Relaxed structures from a DFT study of an O vacancy holding one H in amorphous In-Ga-Zn oxide (In:Ga:Zn = 1:2:1)

They can include metastable forms and reference structures, such as a clean host or a free molecule. Learned potentials proposed many of the starting structures, and made any amorphous part.

A periodic cell (Ga36HIn18O98Zn18, net moment 1 μB), relaxed in r2SCAN:
171
Lattice="13.0268 0 0 0 13.0268 0 0 0 13.0268" pbc="T T T"
Ga 1.262 2.596 0.108
Ga 3.371 8.248 0.104
O 12.838 3.788 0.15
O 8.456 12.889 0.187
Ga 10.367 8.123 0.3
O 8.193 5.376 0.504
O 7.059 2.536 0.62
O 4.873 9.133 0.604
Ga 8.644 1.553 0.739
O 10.189 9.957 0.692
O 12.348 8.458 0.818
Ga 11.978 10.331 0.838
Ga 11.339 3.039 0.988
O 0.33 11.632 0.958
O 2.396 4.244 1.133
Ga 1.554 5.87 1.128
Zn 8.78 11.244 1.122
Ga 0.078 0.426 1.386
O 1.728 1.337 1.406
O 4.329 2.331 1.445
O 2.966 7.067 1.565
O 7.387 9.884 1.657
O 11.561 1.408 1.833
O 9.704 7.31 1.892
Ga 9.191 5.504 2.015
O 10.705 4.46 2.078
Ga 3.856 4.03 2.204
O 5.63 4.536 2.284
Zn 5.645 8.954 2.368
In 3.431 0.539 2.451
O 0.425 6.157 2.509
Ga 8.416 8.549 2.524
O 8.52 1.656 2.599
In 6.419 2.338 2.619
O 6.912 7.5 2.692
Zn 12.675 8.031 2.721
O 11.988 10.19 2.838
O 3.004 11.587 2.865
O 9.487 11.798 2.938
O 5.511 0.392 2.993
In 0.945 11.022 3.039
O 1.3 8.968 3.221
Ga 6.458 5.842 3.28
Ga 2.678 7.798 3.254
O 0.309 0.022 3.447
O 12.995 3.159 3.508
In 12.093 5.009 3.58
O 8.186 5.138 3.586
O 4.197 8.748 3.557
Ga 9.175 0.382 3.74
Zn 12.001 1.528 3.739
Ga 10.503 10.575 3.852
O 3.331 3.969 4.008
O 9.409 9.052 4.021
Zn 1.685 2.953 4.19
O 2.89 1.306 4.337
O 11.912 7.02 4.402
Ga 6.056 12.587 4.53
In 3.505 10.362 4.608
O 6.137 2.776 4.658
O 5.47 6.207 4.746
O 10.655 0.696 4.792
O 2.285 6.875 4.835
O 7.762 0.202 4.923
O 5.551 10.881 4.868
Zn 4.326 2.402 5.14
H 11.097 4.175 5.122
Zn 3.655 5.504 5.131
Zn 10.301 7.703 5.209
O 1.598 11.1 5.172
In 1.368 0.183 5.369
Ga 8.588 4.759 5.463
Ga 0.511 6.96 5.526
O 11.086 10.935 5.582
O 8.65 2.945 5.74
Ga 7.175 1.767 5.862
O 0.902 2.281 5.978
O 5.506 0.517 6.063
Zn 12.305 3.531 6.103
O 0.421 5.242 6.158
O 3.706 9.218 6.444
Ga 11.167 12.995 6.437
Ga 5.996 6.436 6.491
O 0.16 8.427 6.502
In 6.008 9.914 6.675
In 0.183 10.461 6.672
O 7.406 5.324 6.846
O 12.935 12.573 6.83
O 9.579 8.227 6.883
O 4.298 5.773 7.022
O 3.928 2.466 7.074
O 7.813 10.888 7.097
O 11.231 1.732 7.202
Zn 3.173 7.41 7.186
In 9.884 10.246 7.215
O 2.585 0.248 7.274
Ga 2.043 2.25 7.447
Zn 9.431 2.406 7.427
O 6.261 8.004 7.389
Ga 4.384 0.63 7.479
O 7.686 1.258 7.665
O 9.995 12.318 7.737
Ga 8.157 12.511 7.943
O 12.272 3.936 8.109
Ga 0.747 5.132 8.08
O 1.57 6.805 8.126
O 2.163 3.912 8.215
Ga 3.359 9.908 8.184
O 4.92 10.905 8.206
Zn 4.243 4.213 8.285
O 11.825 9.936 8.268
O 1.7 10.616 8.276
Zn 12.932 8.079 8.511
O 11.483 6.737 8.56
Ga 9.914 7.654 8.607
Ga 12.263 2.161 8.682
O 9.257 3.713 8.788
O 0.98 1.63 8.926
Zn 10.786 4.982 8.933
O 5.947 3.462 8.969
In 7.455 4.922 9.031
In 1.438 12.564 8.996
O 3.68 8.292 9.062
O 4.845 0.455 9.221
Zn 5.619 7.934 9.326
O 8.823 6.517 9.512
O 9.686 9.318 9.601
Zn 6.063 11.042 9.749
O 7.591 12.233 9.668
In 6.484 1.666 9.814
O 3.541 5.085 10.02
O 0.747 5.121 10.116
O 6.138 6.254 10.089
O 11.35 1.846 10.214
In 2.262 6.912 10.188
In 11.446 10.653 10.187
O 12.843 12.239 10.196
Zn 2.113 3.729 10.254
O 0.56 8.119 10.388
O 6.566 9.217 10.46
In 9.598 2.883 10.821
O 8.191 1.372 10.924
O 10.732 4.633 10.892
Ga 8.379 9.193 10.893
O 2.473 12.335 10.89
Ga 4.194 12.924 10.97
Ga 11.917 0.427 11.235
O 7.916 4.278 11.161
Ga 4.815 5.671 11.177
O 10.433 12.28 11.183
Ga 8.577 12.548 11.336
O 5.239 11.529 11.47
O 5.072 1.401 11.606
In 9.163 6.038 11.581
In 12.474 5.386 11.713
O 2.564 2.739 11.842
O 3.765 7.098 11.752
O 12.511 10.153 11.937
O 8.143 10.747 11.909
Zn 1.329 11.166 12.01
O 11.043 6.828 12.225
O 8.713 8.005 12.239
Ga 0.387 8.406 12.218
O 5.23 4.331 12.408
O 12.985 1.071 12.576
Ga 4.29 2.697 12.593
O 1.001 6.558 12.551
In 6.269 10.122 12.588
O 1.976 9.348 12.661
Ga 7.059 4.138 12.802
O 9.917 2.594 12.94

A periodic cell (Ga36HIn18O98Zn18, net moment 1 μB), relaxed in HSE06:
171
Lattice="13.0268 0 0 0 13.0268 0 0 0 13.0268" pbc="T T T"
O 12.834 3.742 0.113
Ga 3.371 8.261 0.094
O 8.468 12.881 0.156
Ga 10.367 8.108 0.297
O 8.191 5.361 0.487
O 7.052 2.536 0.619
O 4.868 9.151 0.585
Ga 8.62 1.539 0.719
O 10.2 9.941 0.676
O 12.35 8.453 0.806
Ga 11.982 10.317 0.834
Ga 11.314 3.051 0.949
O 0.32 11.625 0.972
Ga 1.571 5.879 1.134
Zn 8.78 11.224 1.097
O 2.463 4.302 1.154
Ga 0.079 0.403 1.415
O 1.714 1.323 1.366
O 4.315 2.331 1.464
O 2.94 7.122 1.562
O 7.384 9.871 1.647
O 11.626 1.47 1.84
O 9.688 7.305 1.884
O 10.697 4.462 2.045
Ga 9.177 5.504 1.996
Ga 3.864 4.03 2.248
O 5.638 4.517 2.311
Zn 5.637 8.946 2.349
In 3.406 0.544 2.455
O 0.385 6.134 2.479
Ga 8.399 8.537 2.516
O 8.502 1.618 2.575
In 6.407 2.312 2.611
O 6.898 7.486 2.669
Zn 12.687 8.033 2.712
O 11.985 10.195 2.828
O 2.98 11.602 2.877
O 9.483 11.773 2.923
O 5.483 0.384 2.987
In 0.933 11.026 3.059
O 1.292 8.985 3.228
Ga 6.467 5.833 3.283
Ga 2.678 7.832 3.252
O 0.313 0.03 3.451
In 12.029 5.06 3.564
O 8.201 5.153 3.578
O 4.191 8.781 3.551
Ga 9.151 0.346 3.722
Zn 11.982 1.508 3.75
O 12.897 3.206 3.841
Ga 10.495 10.55 3.842
O 3.335 3.961 4.048
O 9.397 9.033 4.007
O 2.876 1.303 4.335
Zn 1.684 2.97 4.266
O 11.928 7.06 4.413
Ga 6.029 12.599 4.531
O 6.134 2.74 4.64
In 3.502 10.376 4.617
O 5.49 6.214 4.748
O 10.623 0.664 4.778
O 2.278 6.87 4.795
O 7.739 0.198 4.898
O 5.531 10.899 4.89
H 11.007 4.403 5.143
Zn 3.665 5.531 5.127
Zn 4.329 2.375 5.164
Zn 10.26 7.676 5.206
O 1.604 11.109 5.181
In 1.384 0.18 5.393
Ga 8.619 4.79 5.461
Ga 0.521 6.973 5.521
O 11.081 10.904 5.565
O 8.645 2.977 5.735
Ga 7.196 1.769 5.844
O 0.951 2.24 6.037
Zn 12.356 3.565 6.032
O 5.493 0.523 6.064
O 0.447 5.265 6.173
O 3.703 9.231 6.447
Ga 11.162 12.991 6.421
Ga 6.012 6.448 6.49
O 0.241 8.435 6.525
In 6.016 9.933 6.68
In 0.191 10.461 6.687
O 12.926 12.559 6.797
O 7.428 5.353 6.851
O 9.589 8.234 6.901
O 4.313 5.789 7.017
O 3.944 2.454 7.107
O 7.822 10.893 7.075
O 11.226 1.729 7.169
Zn 3.188 7.42 7.218
In 9.889 10.246 7.194
O 2.612 0.235 7.317
Zn 9.428 2.412 7.415
O 6.249 8.025 7.377
Ga 4.41 0.626 7.505
Ga 2.07 2.224 7.495
O 7.705 1.246 7.63
O 10.001 12.304 7.711
Ga 8.171 12.509 7.935
O 12.284 3.929 8.08
Ga 0.763 5.118 8.081
O 2.173 3.895 8.242
O 1.592 6.784 8.15
Ga 3.367 9.918 8.179
O 4.931 10.904 8.213
Zn 4.245 4.235 8.285
O 11.82 9.931 8.262
O 1.713 10.632 8.28
Zn 12.943 8.058 8.509
Ga 12.262 2.156 8.638
O 11.479 6.74 8.569
Ga 9.917 7.659 8.62
O 9.262 3.716 8.786
O 0.965 1.605 8.935
Zn 10.813 4.971 8.938
O 5.96 3.492 8.971
In 7.473 4.936 9.026
In 1.456 12.558 9.022
O 3.683 8.31 9.069
O 4.899 0.455 9.242
Zn 5.628 7.944 9.326
O 8.836 6.51 9.523
O 9.7 9.304 9.63
O 7.654 12.166 9.655
Zn 6.077 11.054 9.755
In 6.45 1.736 9.87
O 3.543 5.104 10.028
O 0.733 5.123 10.12
O 6.138 6.255 10.081
O 11.342 1.832 10.175
In 2.265 6.92 10.192
In 11.455 10.627 10.181
O 12.849 12.212 10.184
Zn 2.116 3.764 10.268
O 0.569 8.113 10.394
O 6.569 9.221 10.477
In 9.595 2.872 10.798
O 8.181 1.361 10.884
O 10.74 4.612 10.897
Ga 8.383 9.188 10.907
O 2.488 12.353 10.905
Ga 4.207 12.943 10.984
O 10.431 12.258 11.147
Ga 11.897 0.404 11.18
O 7.919 4.263 11.156
Ga 4.82 5.687 11.178
Ga 8.581 12.528 11.311
O 5.267 11.566 11.481
O 5.025 1.454 11.611
In 9.174 6.017 11.577
In 12.479 5.378 11.72
O 2.535 2.746 11.843
O 3.763 7.106 11.75
O 12.514 10.147 11.932
O 8.136 10.733 11.926
Zn 1.331 11.162 12.014
O 8.736 7.982 12.224
Ga 0.398 8.402 12.219
O 11.036 6.774 12.268
O 5.227 4.338 12.402
O 12.954 1.009 12.552
Ga 4.241 2.734 12.631
O 0.995 6.552 12.558
O 1.979 9.354 12.647
In 6.26 10.129 12.576
Ga 7.051 4.13 12.791
O 9.908 2.558 12.918
Ga 1.166 2.457 13.013

A periodic cell (Ga36HIn18O98Zn18, charge -1), relaxed in r2SCAN:
171
Lattice="13.0268 0 0 0 13.0268 0 0 0 13.0268" pbc="T T T"
Ga 1.284 2.63 0.149
O 12.832 3.784 0.147
Ga 3.361 8.252 0.114
O 8.472 12.866 0.191
Ga 10.354 8.119 0.299
O 8.207 5.363 0.455
O 7.069 2.534 0.621
O 4.864 9.144 0.599
Ga 8.649 1.536 0.732
O 10.178 9.954 0.689
O 12.335 8.446 0.84
Ga 11.967 10.318 0.859
Ga 11.34 3.029 0.993
O 0.311 11.627 0.977
O 2.373 4.242 1.129
Ga 1.547 5.883 1.141
Zn 8.771 11.231 1.154
Ga 0.075 0.427 1.392
O 1.728 1.335 1.417
O 4.318 2.323 1.429
O 2.964 7.072 1.578
O 7.384 9.854 1.645
O 11.545 1.392 1.837
O 9.682 7.283 1.866
Ga 9.161 5.472 2.004
O 10.707 4.461 2.061
Ga 3.835 4.01 2.199
O 5.591 4.532 2.257
Zn 5.638 8.931 2.36
In 3.448 0.541 2.451
O 0.418 6.163 2.512
Ga 8.401 8.51 2.538
O 8.533 1.624 2.589
In 6.455 2.384 2.63
O 6.888 7.47 2.68
Zn 12.632 8.027 2.772
O 11.966 10.171 2.853
O 2.997 11.594 2.853
O 5.527 0.433 3.01
In 0.929 11.022 3.048
O 9.451 11.735 2.993
O 1.284 8.971 3.214
Ga 6.443 5.806 3.279
Ga 2.665 7.807 3.27
O 0.003 3.161 3.408
O 0.306 0.028 3.456
O 8.113 5.007 3.479
In 12.087 5.004 3.58
O 4.187 8.766 3.552
Ga 9.195 0.355 3.736
Zn 12.009 1.561 3.739
Ga 10.469 10.47 3.885
O 3.325 3.959 4.003
O 9.378 8.956 4.051
Zn 1.682 2.94 4.168
O 2.895 1.3 4.339
O 11.9 6.998 4.434
In 3.519 10.392 4.599
Ga 6.077 12.647 4.563
O 6.136 2.814 4.656
O 5.452 6.205 4.738
O 10.664 0.717 4.789
O 2.27 6.873 4.842
O 7.784 0.283 4.939
O 5.56 10.931 4.867
Zn 4.342 2.378 5.148
H 11.182 4.026 5.069
Zn 3.64 5.496 5.125
Zn 9.97 7.259 5.237
O 1.605 11.107 5.168
In 1.369 0.186 5.37
Ga 8.715 5.018 5.464
Ga 0.468 6.958 5.522
O 11.099 10.941 5.573
O 8.688 3.142 5.739
Ga 7.265 1.906 5.836
O 0.908 2.292 5.968
O 5.502 0.567 6.069
Zn 12.335 3.548 6.128
O 0.432 5.253 6.205
O 3.711 9.237 6.432
Ga 11.172 12.991 6.426
Ga 5.973 6.429 6.491
O 0.296 8.432 6.539
In 6.016 9.928 6.66
In 0.186 10.459 6.667
O 12.941 12.573 6.829
O 7.356 5.319 6.877
O 9.6 8.23 6.914
O 4.264 5.785 7.018
O 3.916 2.487 7.077
O 7.816 10.916 7.066
O 11.238 1.719 7.209
Zn 3.127 7.43 7.151
In 9.892 10.23 7.18
O 2.586 0.26 7.274
Zn 9.48 2.497 7.369
O 6.245 8.017 7.367
Ga 4.385 0.651 7.48
Ga 2.037 2.255 7.451
O 7.737 1.311 7.623
O 10.005 12.301 7.721
Ga 8.173 12.548 7.896
O 12.269 3.931 8.132
Ga 0.746 5.138 8.116
O 2.152 3.902 8.248
O 1.589 6.794 8.17
Ga 3.372 9.916 8.177
O 4.933 10.913 8.201
Zn 4.238 4.224 8.284
O 11.841 9.934 8.268
O 1.714 10.627 8.271
Zn 12.957 8.086 8.52
O 11.511 6.74 8.597
Ga 9.937 7.662 8.618
Ga 12.256 2.153 8.691
O 9.275 3.721 8.802
O 0.97 1.615 8.92
O 5.935 3.459 8.986
In 7.454 4.925 9.007
Zn 10.79 4.996 8.958
In 1.442 12.562 8.998
O 3.686 8.305 9.059
O 4.848 0.464 9.218
Zn 5.622 7.935 9.302
O 8.84 6.516 9.513
O 9.713 9.317 9.631
O 7.592 12.28 9.63
Zn 6.094 11.049 9.732
In 6.501 1.663 9.805
O 3.545 5.094 10.027
O 0.746 5.12 10.143
O 6.147 6.264 10.088
O 11.353 1.834 10.226
In 2.277 6.93 10.201
In 11.45 10.641 10.188
O 12.869 12.217 10.235
Zn 2.119 3.74 10.278
O 0.579 8.141 10.402
O 6.575 9.217 10.438
In 9.6 2.877 10.819
O 10.73 4.63 10.921
Ga 8.385 9.182 10.889
O 2.486 12.329 10.889
O 8.188 1.37 10.952
Ga 4.207 12.915 10.963
O 7.912 4.261 11.132
Ga 4.826 5.675 11.175
O 10.435 12.278 11.168
Ga 11.923 0.418 11.251
Ga 8.582 12.544 11.328
O 5.26 11.525 11.456
O 5.084 1.389 11.606
In 9.159 6.039 11.573
In 12.468 5.395 11.729
O 3.774 7.099 11.767
O 2.567 2.734 11.853
O 8.137 10.75 11.88
O 12.497 10.146 11.954
Zn 1.306 11.165 11.993
O 11.051 6.881 12.167
O 8.688 8.002 12.245
Ga 0.372 8.405 12.234
O 5.236 4.321 12.393
O 12.984 1.066 12.589
Ga 4.299 2.687 12.584
O 1.001 6.563 12.56
In 6.276 10.107 12.577
O 1.966 9.351 12.672
Ga 7.066 4.121 12.774
O 9.922 2.578 12.937

A periodic cell (Ga36HIn18O98Zn18, charge -1), relaxed in HSE06:
171
Lattice="13.0268 0 0 0 13.0268 0 0 0 13.0268" pbc="T T T"
O 12.831 3.719 0.105
Ga 3.373 8.268 0.106
O 8.476 12.864 0.168
Ga 10.354 8.111 0.297
O 8.214 5.349 0.456
O 7.066 2.531 0.624
O 4.865 9.171 0.59
Ga 8.635 1.526 0.724
O 10.196 9.949 0.66
O 12.344 8.449 0.816
Ga 11.977 10.309 0.85
Ga 11.327 3.029 0.978
O 0.316 11.611 0.994
O 2.483 4.307 1.113
Ga 1.595 5.887 1.128
Zn 8.777 11.216 1.134
Ga 0.076 0.392 1.434
O 1.723 1.294 1.357
O 4.31 2.318 1.454
O 2.961 7.128 1.571
O 7.39 9.848 1.652
O 11.575 1.405 1.825
O 9.675 7.287 1.863
O 10.717 4.461 2.045
Ga 9.171 5.477 1.998
Ga 3.859 4.02 2.234
O 5.621 4.512 2.279
Zn 5.636 8.93 2.351
In 3.426 0.54 2.454
O 0.413 6.148 2.462
Ga 8.392 8.503 2.544
O 8.518 1.593 2.577
In 6.44 2.344 2.619
O 6.88 7.465 2.673
Zn 12.654 8.013 2.747
O 11.968 10.168 2.84
O 2.979 11.603 2.869
O 5.501 0.414 3.007
O 9.461 11.722 2.98
In 0.923 11.015 3.067
O 1.278 8.979 3.223
Ga 6.465 5.799 3.284
Ga 2.668 7.833 3.265
O 0.308 0.025 3.454
O 0.002 3.171 3.469
O 8.145 5.038 3.485
In 12.099 5.013 3.55
O 4.183 8.792 3.553
Ga 9.184 0.33 3.728
Zn 12.001 1.563 3.737
Ga 10.473 10.456 3.872
O 3.349 3.951 4.034
O 9.381 8.948 4.046
Zn 1.695 2.953 4.198
O 2.883 1.293 4.337
O 11.93 6.989 4.425
O 6.145 2.771 4.638
In 3.517 10.401 4.61
Ga 6.054 12.651 4.567
O 5.479 6.202 4.745
O 10.652 0.707 4.776
O 2.265 6.862 4.802
O 7.766 0.27 4.915
O 5.542 10.94 4.892
H 11.186 4.081 5.059
Zn 3.654 5.521 5.121
Zn 4.35 2.358 5.161
O 1.609 11.114 5.175
Zn 9.987 7.267 5.258
In 1.377 0.186 5.378
Ga 8.728 5.022 5.48
Ga 0.483 6.965 5.518
O 11.099 10.92 5.557
O 8.687 3.153 5.748
Ga 7.288 1.896 5.817
O 0.918 2.284 5.985
O 5.477 0.563 6.07
Zn 12.36 3.582 6.12
O 0.453 5.271 6.224
O 3.702 9.249 6.438
Ga 11.169 13 6.417
Ga 5.985 6.441 6.496
O 0.321 8.438 6.539
In 6.02 9.947 6.671
In 0.188 10.46 6.676
O 12.934 12.567 6.79
O 7.363 5.34 6.899
O 9.596 8.243 6.937
O 4.274 5.802 7.016
O 3.914 2.489 7.092
O 7.819 10.92 7.053
O 11.224 1.717 7.209
Zn 3.147 7.439 7.194
In 9.893 10.235 7.152
O 2.594 0.269 7.3
Zn 9.46 2.492 7.386
O 6.227 8.037 7.362
Ga 4.394 0.666 7.5
Ga 2.037 2.25 7.466
O 7.748 1.293 7.59
O 10.006 12.29 7.691
Ga 8.18 12.544 7.9
O 12.271 3.934 8.13
Ga 0.752 5.138 8.127
O 1.596 6.791 8.189
Ga 3.373 9.929 8.174
O 4.938 10.911 8.212
O 2.152 3.896 8.263
Zn 4.23 4.245 8.283
O 11.831 9.928 8.259
O 1.722 10.65 8.268
Zn 12.954 8.073 8.514
O 11.497 6.748 8.604
Ga 9.932 7.674 8.639
Ga 12.243 2.156 8.679
O 9.268 3.725 8.816
O 0.95 1.608 8.914
O 5.933 3.489 8.998
In 7.461 4.94 9.016
Zn 10.796 4.996 8.976
In 1.443 12.568 9.007
O 3.681 8.324 9.068
O 4.878 0.475 9.237
Zn 5.625 7.95 9.31
O 8.85 6.508 9.532
O 7.647 12.213 9.629
O 9.724 9.305 9.671
Zn 6.098 11.062 9.743
In 6.443 1.737 9.887
O 3.538 5.115 10.037
O 0.728 5.129 10.148
O 6.138 6.267 10.084
O 11.338 1.839 10.218
In 2.273 6.942 10.21
In 11.456 10.622 10.18
O 12.831 12.224 10.164
Zn 2.115 3.773 10.283
O 0.584 8.144 10.404
O 6.574 9.225 10.462
In 9.585 2.877 10.818
O 8.169 1.363 10.915
O 10.732 4.615 10.935
Ga 8.384 9.184 10.914
O 2.478 12.349 10.897
Ga 4.198 12.938 10.973
O 7.902 4.255 11.144
O 10.423 12.255 11.147
Ga 11.889 0.393 11.198
Ga 4.824 5.687 11.179
Ga 8.576 12.53 11.312
O 5.264 11.562 11.466
O 5.022 1.439 11.62
In 9.168 6.024 11.582
In 12.471 5.382 11.747
O 2.53 2.726 11.836
O 3.776 7.114 11.763
O 12.52 10.164 11.94
O 8.122 10.742 11.908
Zn 1.329 11.16 12.017
O 11.045 6.832 12.213
O 8.707 7.984 12.239
Ga 0.388 8.407 12.23
O 5.228 4.327 12.392
O 12.965 0.983 12.559
Ga 4.234 2.728 12.628
O 1.002 6.559 12.556
In 6.261 10.13 12.571
O 1.978 9.355 12.658
Ga 7.054 4.123 12.787
O 9.915 2.555 12.93
Ga 1.168 2.443 13.02

A periodic cell (Ga36In18O99Zn18), relaxed in r2SCAN:
171
Lattice="13.0268 0 0 0 13.0268 0 0 0 13.0268" pbc="T T T"
Ga 1.245 2.66 0.113
O 12.805 3.836 0.12
Ga 3.361 8.232 0.108
O 8.467 12.885 0.17
Ga 10.365 8.102 0.305
O 8.162 5.372 0.436
O 7.042 2.547 0.619
O 4.869 9.116 0.6
Ga 8.616 1.548 0.734
O 10.184 9.929 0.708
O 12.353 8.455 0.823
Ga 11.972 10.332 0.836
Ga 11.292 3.117 0.942
O 0.297 11.679 0.956
O 2.294 4.234 1.136
Ga 1.468 5.876 1.141
Zn 8.772 11.227 1.103
Ga 0.054 0.474 1.382
O 1.676 1.413 1.435
O 4.281 2.344 1.418
O 2.922 7.043 1.56
O 7.388 9.871 1.662
O 11.638 1.571 1.882
O 9.68 7.273 1.883
Ga 9.101 5.485 1.984
O 10.645 4.482 2.06
Ga 3.748 4.009 2.21
O 5.504 4.535 2.266
In 3.393 0.584 2.445
Zn 5.668 8.972 2.362
O 0.327 6.12 2.508
Ga 8.422 8.536 2.532
O 8.494 1.632 2.591
In 6.396 2.386 2.621
O 6.914 7.479 2.664
Zn 12.746 8.098 2.722
O 12.003 10.221 2.827
O 2.984 11.633 2.858
O 9.486 11.761 2.93
O 5.476 0.437 2.975
In 0.929 11.082 3.038
Ga 6.366 5.841 3.214
Ga 2.705 7.8 3.245
O 1.384 9.036 3.187
O 0.275 0.089 3.473
O 8.018 4.991 3.456
O 4.227 8.742 3.545
Ga 9.135 0.338 3.724
In 11.827 5.257 3.652
Zn 11.931 1.553 3.778
Ga 10.501 10.523 3.851
O 3.2 3.997 4.007
O 9.418 9 4.032
O 12.609 3.359 4.162
O 2.826 1.372 4.311
Zn 1.535 3.058 4.308
O 12.071 7.293 4.417
Ga 6.016 12.585 4.485
In 3.481 10.351 4.573
O 6.092 2.787 4.668
O 5.438 6.224 4.708
O 10.59 0.674 4.796
O 2.301 6.882 4.822
O 5.532 10.879 4.824
O 7.719 0.18 4.895
Zn 4.278 2.388 5.147
Zn 3.654 5.504 5.131
O 10.192 5.513 5.064
Zn 10.263 7.515 5.217
O 1.6 11.128 5.167
Ga 8.575 4.668 5.272
In 1.386 0.197 5.387
Ga 0.548 7.023 5.542
O 11.109 10.938 5.564
O 8.65 2.89 5.679
Ga 7.15 1.745 5.838
O 5.475 0.509 6.027
O 0.985 2.243 6.059
Zn 12.405 3.495 6.158
O 0.335 5.31 6.193
Ga 6.046 6.43 6.426
O 3.73 9.233 6.425
Ga 11.167 12.978 6.411
O 0.4 8.47 6.606
In 6.011 9.916 6.633
O 7.524 5.372 6.69
In 0.196 10.486 6.687
O 12.936 12.59 6.835
O 9.631 8.218 6.896
O 4.352 5.775 7.003
O 11.256 1.755 7.144
O 3.966 2.446 7.106
O 7.824 10.883 7.051
Zn 3.21 7.42 7.179
In 9.895 10.233 7.172
O 2.613 0.229 7.314
O 6.285 7.999 7.34
Zn 9.433 2.39 7.377
Ga 4.417 0.59 7.487
Ga 2.104 2.22 7.519
O 7.683 1.24 7.638
O 10.007 12.313 7.717
Ga 8.17 12.493 7.924
O 12.279 3.924 8.12
Ga 0.747 5.147 8.091
O 1.65 6.767 8.146
O 2.17 3.914 8.213
Ga 3.377 9.924 8.164
O 4.942 10.926 8.176
Zn 4.252 4.234 8.267
O 11.827 9.945 8.262
O 1.723 10.634 8.295
Zn 12.998 8.093 8.525
O 11.548 6.744 8.616
Ga 9.979 7.669 8.613
Ga 12.27 2.139 8.662
O 9.276 3.699 8.738
O 5.991 3.495 8.878
In 7.5 4.939 8.94
Zn 10.789 4.991 8.915
O 0.985 1.62 8.962
O 3.719 8.314 9.047
In 1.467 12.562 9.039
O 4.908 0.445 9.222
Zn 5.655 7.94 9.28
O 8.875 6.488 9.465
O 9.715 9.304 9.629
O 7.66 12.154 9.649
Zn 6.082 11.04 9.726
In 6.492 1.725 9.787
O 3.57 5.085 10.008
O 6.174 6.254 10.036
O 0.759 5.13 10.111
O 11.33 1.802 10.172
In 2.3 6.925 10.186
In 11.453 10.645 10.185
Zn 2.125 3.749 10.252
O 12.89 12.211 10.264
O 0.608 8.144 10.389
O 6.582 9.212 10.446
In 9.598 2.865 10.784
O 8.185 1.353 10.885
O 10.725 4.619 10.881
Ga 8.394 9.194 10.899
O 2.513 12.354 10.917
Ga 4.236 12.934 10.974
O 7.913 4.249 11.097
Ga 4.853 5.689 11.143
Ga 11.917 0.421 11.239
O 10.441 12.269 11.18
Ga 8.58 12.529 11.319
In 9.154 6.032 11.548
O 5.287 11.544 11.46
O 5.079 1.444 11.578
In 12.466 5.418 11.672
O 3.793 7.102 11.744
O 2.549 2.756 11.84
O 12.503 10.142 11.947
O 8.147 10.733 11.931
Zn 1.317 11.178 11.999
O 11.036 6.846 12.185
O 8.701 7.987 12.234
Ga 0.397 8.415 12.221
O 5.235 4.337 12.368
O 0.997 6.571 12.542
O 12.945 1.113 12.582
Ga 4.276 2.718 12.576
In 6.261 10.092 12.567
Ga 7.058 4.112 12.734
O 1.982 9.358 12.666
O 9.893 2.575 12.916
